Within r²SCAN+D3(BJ), a sheet of Sr2SeBr2 in R-3m (2L) is found to have a calculated minimum direct band gap of 4.301 eV. Within HSEsol, the Pd2PtLa2 (010) surface in Immm (slab thickness = 13.3 Å) is found to have a calculated bandgap of 0.00 eV. Cu2Ag3 in R-3m was studied in AM05, where its average DOS within approximately ±0.4 eV of the Fermi level equals 0.288 states/eV per atom. Ga6InAs7 in Cm was studied in M06-2X, where its calculated widest gap in the density of states around EF equals 3.901 eV and its calculated ε(lowest unoccupied) − ε(highest occupied) equals 3.901 eV. Within HSE06 hybrid DFT, In2SeS4 in I4/m is found to have a unit-cell parameter a of 7.193 angstrom, a lattice constant c of 6.813 angstrom, a crystal density of 4.115 g/cm^3, an avg. NN distance rNN of 2.495 angstrom and a mean Se–neighbor distance (4 nearest neighbors) of 2.517 angstrom. Within DFT (PBEsol), Cu4Ag3InCo2 in Amm2 is found to have an average DOS within approximately ±0.4 eV of the Fermi level of 0.694 states/eV per atom, a spin polarisation in the vicinity of the Fermi level of -52.15 % and a maximum local spin moment of 1.538 μ_B. Within r2SCAN meta-GGA, Hf6GaBi2 in P-62m is found to have an average DOS within approximately ±0.2 eV of the Fermi level of 0.312 states/eV per atom. Within HSE06 hybrid DFT, a (001) film of Ca2CdO3 (about 10 Å thick ({110} on the underlying cubic axes)) is found to have a calculated minimum direct band gap of 2.611 eV. Li incorporated on the Pd sublattice (Li(Pd)) in kotulskite (PdTe) in P63/mmc (substitution level 1/16) was studied in HSE06 hybrid DFT, where its ΔE_sub equals -0.70 eV. As incorporated on the Te sublattice (As(Te)) (site 2 of 2) in SrBaTe2 in R3m (substitution level 1/14) was studied in HSE06 hybrid DFT, where its ΔE_sub equals 2.71 eV. Pb incorporated on the Ga sublattice (Pb(Ga)) (site 3 of 3) in AlGaSb2 in Pmm2 (substitution level 1/6) was studied in DFT-LDA, where its calculated ε(lowest unoccupied) − ε(highest occupied) equals 0.000 eV. Within r2SCAN meta-GGA, neutral antisite Rh on the Cr sublattice (Rh(Cr)) in RhIr2Cr in I4/mmm (32-atom supercell) is found to have an average DOS within approximately ±0.4 eV of the Fermi level of 0.986 states/eV per atom, a spin polarisation in the vicinity of the Fermi level of 6.68 %, a net spin magnetization integrated over the cell of 11.23 μ_B and a maximum local spin moment of 2.272 μ_B. B7N4P3 in Imm2 was studied in optB88-vdW, where its calculated widest gap in the density of states around EF equals 0.986 eV and its calculated ε(lowest unoccupied) − ε(highest occupied) equals 0.986 eV. Ni3PtRu2Co in Imm2 was studied in PET-OMat-S (machine-learned potential), where its G_VRH equals 104.1 GPa, its E_VRH equals 269.4 GPa, its highest phonon frequency at q = 0 for the cell used in the calculation equals 256.5 cm⁻¹, its enthalpy of mixing ΔH_mix from the Imm2 end members CoPt3Ni3 and CoRu3Ni3 equals 24.22 meV per atom, its isotropic Poisson ratio (VRH) equals 0.294 and its polycrystalline longitudinal elastic wave velocity vl equals 5.436 km/s. the RhTi2Si2 (100) surface in P4/mbm (slab thickness = 6.1 Å) was studied in vdW-DF3-opt1, where its average DOS within approximately ±0.2 eV of the Fermi level equals 0.836 states/eV per atom. Within DFT-LDA, Sr incorporated on the Ca sublattice (Sr(Ca)) in InCu4Ca in F-43m (substitution level 1/4) is found to have an average DOS within approximately ±0.4 eV of the Fermi level of 0.424 states/eV per atom. A15 AlV3 was studied in DFT (PBEsol), where its calculated bandgap equals 0.00 eV. In the lab, it shows a band gap of 0 eV (A15, a metal, no gap). Within r2SCAN meta-GGA, a neutral Al-on-Cu antisite in TaCuAl2 in P4/mmm (32-atom cell) is found to have an average DOS within approximately ±0.4 eV of the Fermi level of 0.273 states/eV per atom. Neutral antisite Rh on the In sublattice (Rh(In)) in InRh2Nb2Sb in I-42d (24-atom supercell) was studied in SOGGA, where its net spin magnetization integrated over the cell equals 2.065 μ_B and its maximum local spin moment equals 0.676 μ_B. the PtCaAs (11-20) surface in P-6m2 (slab thickness = 4.2 Å) was studied in DFT (PBEsol), where its average DOS within approximately ±0.2 eV of the Fermi level equals 0.503 states/eV per atom. Within HSE12, Zn2Mg2S3Te in Cm is found to have a calculated bandgap of 2.50 eV. VZn2AcN4 in I-42m was studied in DFT (PBEsol), where its electron effective mass equals 0.87 m_e. A neutral Ga vacancy defect (v(Ga)) (site 2 of 3) in Ga3InSc4N8 in P3m1 (48-atom cell, μi = μi(pure element)) was studied in r²SCAN+D3(BJ) (remark: doubtful: the cells may differ in a second way, such as a distortion that only some of them made, so their differences needn't come from the stated change), where its E_form equals 6.83 eV. AlPd4Ti3 in Pmma was studied in r2SCAN meta-GGA, where its average DOS within approximately ±0.4 eV of the Fermi level equals 0.784 states/eV per atom, its spin polarisation in the vicinity of the Fermi level equals 23.09 % and its maximum local spin moment equals 0.889 μ_B. Be2CdS3 in Cc was studied in DFT (PBEsol), where its calculated bandgap equals 2.89 eV. A neutral H interstitial defect (H(i)) in Zn2MnO3 in Cc (36-atom cell, μi = μi(pure element)) was studied in r2SCAN meta-GGA, where its E_form equals 1.42 eV. The (11-20) surface of Zr4InGeN2 in P-6m2 (8.1 Å film) was studied in r2SCAN meta-GGA, where its surface energy σ equals 1.68 J m-2. Within PET-OMat-S (machine-learned potential), Sc3HfCu2 in P4/mmm is found to have a cell volume per atom of 19.1 A^3/atom. Within optPBE-vdW, the Ti3Pb2O8 (110) surface in C2/m (slab thickness = 16.0 Å) (remark: doubtful: it includes the strain energy of another functional's geometry) is found to have a surface energy σ of 0.62 J m-2. Within HSE06 hybrid DFT, TaTi2Zr3N6 in C2/m is found to have an average DOS within approximately ±0.4 eV of the Fermi level of 0.326 states/eV per atom. Within DFT (PBEsol), Ga incorporated on the In sublattice (Ga(In)) (site 1 of 2) in SnIn3Pd12 in P4/mmm (substitution level 1/6) is found to have an average DOS within approximately ±0.4 eV of the Fermi level of 0.719 states/eV per atom. Within HSE06 hybrid DFT, the (110) surface of Co2NiCu2 in I4mm (6.9 Å film) (remark: doubtful: the cells may be in different spin or electronic states, so their differences needn't come from the stated change) is found to have a net spin moment of 0.91 μB per atom.